DFT results

Within DFT (PBEsol), ScPb2TaO6 [Pmm2] (+1% (001) biaxial strain) is found to have an energy relative to the unstrained cell of 2.235 meV/atom and a mean in-plane stress, positive in tension of 2.849 GPa. Within SevenNet-l3i5 (machine-learned potential), NiFe [C2/m] (-1.5% (001) biaxial strain) is found to have an energy relative to the unstrained cell of 2.688 meV/atom and a mean in-plane stress, positive in tension of -2.599 GPa. Within DFT (PBEsol), ordered Mg0.5Zn0.5O [R3m] (+2.4% (0001) biaxial strain) is found to have an energy relative to the unstrained cell of 10.48 meV/atom and a mean in-plane stress, positive in tension of 5.784 GPa. Within PBE+D3(BJ), Sb2S3 [R-3m] (-2.4% biaxial strain in the (0001) plane) is found to have an energy relative to the unstrained cell of 9.730 meV/atom and a mean in-plane stress, positive in tension of -2.806 GPa. wurtzite InN [P63mc] (+1.5% biaxial strain in the (10-10) plane, other dimensions held) was studied in GFN1-xTB (tight binding), where its energy relative to the unstrained cell equals 4.181 meV/atom and its mean in-plane stress, positive in tension equals 2.478 GPa. Within MACE-MPA-0+D3(BJ) (machine-learned potential), W2S3Te [Imm2] (-1.2% biaxial strain in the (010) plane) is found to have an energy relative to the unstrained cell of 3.915 meV/atom and a mean in-plane stress, positive in tension of -2.711 GPa. Within PET-MAD-S 1.6 (machine-learned potential), TaNbCN [P4/mmm] (+2.4% (100) biaxial strain) is found to have an energy relative to the unstrained cell of 15.92 meV/atom and a mean in-plane stress, positive in tension of 9.393 GPa. β-Ti3Au [Pm-3n] (-0.8% (001) biaxial strain) was studied in EAM (force field), where its energy relative to the unstrained cell equals 1.627 meV/atom and its mean in-plane stress, positive in tension equals -1.799 GPa. Within DFT (PBEsol), LiBaF3 [Pm-3m] (+1.5% shear strain between [110] and [001]) is found to have an energy relative to the unstrained cell of 0.424 meV/atom and a shear stress of 0.736 GPa. Within PET-MAD-S 1.6 (machine-learned potential), Zn2GeSiN4 [Pc] (-3% biaxial strain in the (010) plane) is found to have an energy relative to the unstrained cell of 25.90 meV/atom and a mean in-plane stress, positive in tension of -13.11 GPa. Within DFT (PBEsol), Sn2PbSi [Pmm2] (+0.75% uniaxial strain along [010]) is found to have an energy relative to the unstrained cell of 0.339 meV/atom and a uniaxial stress, positive in tension of 0.419 GPa. NbCrSi [P-62m] (under uniaxial strain of +1.6% in the [11-20] direction, other dimensions fixed) was studied in PET-OMat-S (machine-learned potential), where its energy relative to the unstrained cell equals 3.863 meV/atom and its uniaxial stress, positive in tension equals 5.385 GPa. ordered Hf0.25Ti0.75O2 [C2/m] (+3.6% (001) biaxial strain) was studied in rSCAN, where its energy relative to the unstrained cell equals 29.46 meV/atom and its mean in-plane stress, positive in tension equals 12.23 GPa. Na6BiSbO8 [P2] (-4.5% biaxial strain in the (100) plane, other dimensions held) was studied in SevenNet-0 (machine-learned potential), where its energy relative to the unstrained cell equals 27.52 meV/atom and its mean in-plane stress, positive in tension equals -8.277 GPa. Within rigid-ion Morse (force field), MgO [Pm-3n] (-3% biaxial strain in the (001) plane, other dimensions held) is found to have an energy relative to the unstrained cell of 20.16 meV/atom and a mean in-plane stress, positive in tension of -7.675 GPa. Sb4SSe2Te3 [Cm] (+2% (001) biaxial strain) was studied in PBE+D3(BJ), where its energy relative to the unstrained cell equals 4.230 meV/atom and its mean in-plane stress, positive in tension equals 1.167 GPa. ordered WS1.5Se0.5 [P3m1] (under uniaxial strain of +3% in the [11-20] direction, other dimensions fixed) was studied in PET-OMAD-S+D3(BJ) (machine-learned potential), where its energy relative to the unstrained cell equals 11.18 meV/atom and its uniaxial stress, positive in tension equals 6.903 GPa. ZrRuN2 [R-3m] (-3% strain applied along the [11-20] axis) was studied in DFT (PBEsol), where its energy relative to the unstrained cell equals 14.48 meV/atom and its uniaxial stress, positive in tension equals -14.72 GPa. Within MACE-MPA-0+D3(BJ) (machine-learned potential), LaScTa2O8 [Cm] (-1.5% (001) biaxial strain) is found to have an energy relative to the unstrained cell of 4.576 meV/atom and a mean in-plane stress, positive in tension of -3.650 GPa. LuPdIn [P-62m] (-2% (0001) biaxial strain) was studied in PET-MAD-S 1.6 (machine-learned potential), where its energy relative to the unstrained cell equals 4.171 meV/atom and its mean in-plane stress, positive in tension equals -1.649 GPa. Within CHGNet 0.3.0 (machine-learned potential), CuInAl [Amm2] (+0.5% strain applied along the [100] axis) (remark: doubtful: it relaxed to a cell whose proportions differ from the given one's by over 8%) is found to have an energy relative to the unstrained cell of 0.036 meV/atom and a uniaxial stress, positive in tension of 0.142 GPa. cubic barium titanium oxide [Pm-3m] (-2% (111) biaxial strain) was studied in MACE-MPA-0+D3(BJ) (machine-learned potential), where its energy relative to the unstrained cell equals 13.19 meV/atom and its mean in-plane stress, positive in tension equals -8.492 GPa. Within PET-MAD-S 1.6 (machine-learned potential), ordered In0.5Al0.5Sb [P3m1] (under uniaxial strain of +1.5% in the [11-20] direction, other dimensions fixed) is found to have an energy relative to the unstrained cell of 1.781 meV/atom and a uniaxial stress, positive in tension of 1.189 GPa. ordered MgS0.5Te0.5 [P3m1] (-1.2% (11-20) biaxial strain) was studied in DFT (PBE), where its energy relative to the unstrained cell equals 1.601 meV/atom and its mean in-plane stress, positive in tension equals -0.736 GPa.